Calculated properties

Calculations on LaRhI [P-3m1, no. 164] with r2SCAN yield a density ρ of 6.24 g/cm3.
With r2SCAN+rVV10, we obtain for half-Heusler TiNiSb a density ρ of 7.42 g/cm3, a signed distance to the hull of all other phases (positive above) of 47 meV per atom, a cohesive energy of the solid of 4.77 eV atom⁻¹ and a DOS at E_F of 0.74 per eV per atom.
With r2SCAN, we obtain for Hf2ZnN [Cmcm, no. 63] a modulus of elasticity in shear of 107 GPa and an elastic modulus of 265 GPa.
With HSE06, on the structure from r2SCAN, of the electrons alone, at long wavelengths, we obtain for Gd3YO6 [Ia-3, no. 206] a refr. index of 1.921 and a birefringence Δn of 0.000.
With r2SCANh, we obtain for HoAgS2 [P43212, no. 96] (remark: without LO-TO splitting) a maximum zone-center phonon frequency (no LO-TO splitting) of 337 1/cm.
Calculations on perovskite SrBiO3 with r2SCAN with the gap of HSE06, with independent particles yield an optical constant k of the film at 193 nm of 0.81 and a film n at 193 nm of 2.33.
Calculations on MgCdSeS [P3m1, no. 156] with Boltzmann equation in r2SCAN+rVV10 yield a fraction of the phonon thermal conductivity carried by interband tunneling at 300 K (r2SCAN BTE) of 0.70 %, a ratio of maximum to minimum directional lattice thermal conductivity at 300 K from the Boltzmann transport equation with the r2SCAN functional of 1.47, a lattice thermal conductivity along the least conductive direction at 300 K (BTE, r2SCAN) of 6.87 W/m·K, a mean fractional phonon linewidth at T = 300 K from r²SCAN Boltzmann transport calculations of 1.47 %, a κ_l,avg (300 K, phonon BTE, r2SCAN) of 9.01 W/m·K and an average lattice thermal conductivity at 300 K for a grain size of 20 nm (r2SCAN+rVV10) of 3.18 W/m·K.
With r2SCAN, we obtain for AgRhS2 [P21/m, no. 11] a density ρ of 5.90 g/cm3, a signed distance to the hull of all other phases (positive above) of -28 meV per atom and a cohesive energy of the solid of 4.02 eV atom⁻¹.
Calculations on chalcopyrite MgSiAs2 [I-42d, no. 122] with an independent-particle absorption spectrum (r2SCAN, shifted to HSE06's gap) yield a theoretical absorption onset relative to the band gap of 0.84 eV, an optical anisotropy Δn (589 nm) of 0.073 and a n(589 nm) of 3.29.
With HSE06, we obtain for SbB3O6 [C2, no. 5] a theoretical electronic band gap of 5.32 eV.
With r2SCAN, quasi-harmonic to first order, we obtain for Ti2Si [I4/mcm, no. 140] a r²SCAN orientation-averaged coefficient of linear thermal expansion at 300 K of 7.5 ppm/°C, a mean linear CTE (300–1000 K, r2SCAN) of 8.5 ppm/°C, an average Grüneisen parameter at 300 K (r2SCAN) of 1.40 and an α_V B_T (300 K, r²SCAN) of 3.30 MPa/K.
Calculations on Mg4ZnO5 [I4/m, no. 87] with DD-RSH-CAM with spin-orbit coupling yield a theoretical electronic band gap of 7.21 eV.